[DFT-PBEsol] the hcp Ru(0001) / Mo-terminated A15 Mo3Al(001) junction, listed from the bottom up, matched at 15:4 surface cells, strained by up to 1.7%, each crystal's close-packed rows turned from the last one's by 14° (remark: the same calculation in r2SCAN missed its lab check; an idealized interface; a lower structure may exist): work of adhesion (between the lower Ru and the upper Mo3Al) = 5.12 J/m²
[ωB97X-D3(BJ)] gaseous CH2SiH3⁺, singlet, rearranged, cation of: silylmethyl radical: zero-point energy = 1.408 eV, lowest harmonic wavenumber = 64 cm-1, highest harmonic wavenumber = 3174 cm-1
[HSE06 on r2SCAN geometries] hexagonal gallium nitride in P6_3mc, Mg_Ga at the perfect basal screw dislocation, Burgers vector 1/3⟨11-20⟩, line along ⟨11-20⟩, core structure: shuffle set, in the middle of a six-membered ring, one defect per 12.7 Å of line (remark: not checked against measurements): most stable charge state (at the core, Fermi level at mid-gap) = -1 e, most stable charge state (in the bulk, Fermi level at mid-gap) = -1 e, transition level above the bulk valence band (0/-1, at the core) = 0.42 eV
[vdW-DF2] SiMe3(OH) adsorbed on bare Ir(111), undissociated, 0.98 molecules/nm²: shortest bond from adsorbate O to surface Ir = 2.41 Å
[harmonic transition-state theory on r2SCAN+rVV10//rev-vdW-DF2] dissociation of adsorbed TiBr3 into TiBr2* and Br* on Si-terminated C54 TiSi2(111) (remark: the same calculation in rev-vdW-DF2 missed its lab check on barriers): log10 of the forward rate constant in s⁻¹ (200 °C) = 11.0, log10 of the forward rate constant in s⁻¹ (300 °C) = 11.2, log10 of the forward rate constant in s⁻¹ (400 °C) = 11.4, log10 of the backward rate constant in s⁻¹ (300 °C, per site at unit coverages) = 10.5
[LAK on r2SCAN geometries] In2O3 in the amorphous state, O atom (neighbours In at 2.14 Å (which has 5 O), In at 2.14 Å (5 O), In at 2.22 Å (5 O); 2.38 Å from the defect) at an O vacancy (charge +1; the missing O was bonded to 4 In; nearest metals In at 1.9 Å, In at 2.2 Å, In at 2.2 Å, In at 2.7 Å and In at 4.0 Å) (remark: not checked against measurements; a learned potential made the glass; it may ionize in a larger cell; this form is never the stable one in HSE06): isotropic ¹⁷O hyperfine coupling = -29.3 MHz, principal ¹⁷O hyperfine value (smallest in size) = -21.0 MHz, principal ¹⁷O hyperfine value (middle in size) = -21.5 MHz, principal ¹⁷O hyperfine value (largest in size) = -45.6 MHz
[PBE0-D3(BJ)//ωB97X-D3(BJ)] reaction CH3OO(g) + e⁻ → OCH3⁺(g, rearranged) + O⁻(g) + e⁻, parent molecule: methylperoxyl radical (remark: not checked against measurements): thermochemical threshold energy at 0 K = 8.60 eV
[ωB97M-V//ωB97X-D3(BJ)] gaseous Ge(SiH3)2, name: bis(silyl)germanium (remark: not checked against measurements): adiabatic ionization energy = 7.76 eV, vertical electron affinity = 1.69 eV, adiabatic electron affinity = 1.93 eV, anion vertical detachment energy = 2.09 eV
[CCSD(T)//ωB97X-D3(BJ)] gaseous SnBr2I, name: dibromoiodotin (remark: not checked against measurements; probably a little low, as the bonds to iodine come out too short): vertical electron affinity = 3.28 eV, anion vertical detachment energy = 4.29 eV
[optB88-vdW//rev-vdW-DF2] HfNI on the mixed hafnium/nitrogen-terminated HfN (100) surface (remark: the same calculation in rev-vdW-DF2 missed its lab check; the program warned about an electronic state): formation energy (against Hf(s), HI(g), NH3(g) and H2(g)) = -2.88 eV
[transition-state theory on rev-vdW-DF2//r2SCAN+rVV10] amorphous Si3N4 surface with 4.3 NH2 nm⁻² and 4.3 NH nm⁻², reaction N-[C3H7Cl2Si]* + MoCl5 → N-MoCl4* + [C3H7Cl2Si]Cl at a full inhibitor layer of trichloro(propyl)silane (bound by Si(nPr)Cl3 + H* → SiC3H7Cl2* + HCl; 2.6 per nm²), surface cell area 1.16 nm², p = 10 Pa (remark: not checked against measurements; from a constrained structure, not a true saddle; its edge-sharing tetrahedra may be unusually reactive; one patch of a glass that a learned potential made; the slab has a lower form; with estimated vibrations): log10 of the rate constant of the reaction from the adsorbed state in s⁻¹ (400 °C) = -16.5
[DFT (r2SCAN)] monoclinic hafnia in P2_1/c, substitutional Sr on the Hf site, in the q = -2 charge state (remark: such values missed their lab check, which had only other elements; the frozen core may make Hf's shifts 10 to 20% too large): initial-state Hf 4f binding-energy shift from the perfect crystal (one atom 3.3 Å from the defect's centre) = -0.60 eV, initial-state Hf 4f binding-energy shift from the perfect crystal (one atom 3.4 Å from the defect's centre, the lower in value of 2 sorts there) = -0.53 eV, initial-state Hf 4f binding-energy shift from the perfect crystal (one atom 3.4 Å from the defect's centre, the higher in value of 2 sorts there) = -0.38 eV, initial-state Hf 4f binding-energy shift from the perfect crystal (one atom 3.5 Å from the defect's centre, the lower in value of 2 sorts there) = -0.53 eV, initial-state Hf 4f binding-energy shift from the perfect crystal (mean over 3 atoms 3.5 Å from the defect's centre, the higher in value of 2 sorts there) = -0.41 eV
[DFT-PBEsol] α-cristobalite SiO2(101) surface with 4.9 NH2/nm², band of the symmetric N-H stretch of NH2 bonded to Hf and Si (one mode per cell) at the reacting site after the step N-H* + HfCl4 → N-HfCl3* + HCl, 1.6 nm² supercell (remark: one of several forms of this termination; the product may have lower forms): mean length of the stretching bonds = 1.036 Å
[HISS] O vacancy filled by one H in amorphous In-Ga-Zn oxide, In:Ga:Zn atomic ratio 1:2:1, mean over sites, EF = Ec, versus ½O2 and ½H2 (remark: a learned potential made the glass; not checked against measurements; some of its traps are shallow in r2SCAN, and may ionise in a larger cell): formation energy (charge -1) = 4.38 eV
[hybrid DFT (HSE06)] trigonal tellurium in P3_121, Al interstitial (remark: a lower state may be missing; a further charge may be stable; this method missed its lab check): lowest stable charge = 0.00 e
[r2SCAN+rVV10] wurtzite AlN with Ca on 8.33% of the cation sites and Ti on 8.33% of the cation sites, (0001) film at -3% biaxial strain, one quasi-random Al40Ca4Ti4N48 cell (remark: not checked against measurements): lattice constant a = 3.085 Å, lattice constant c = 5.132 Å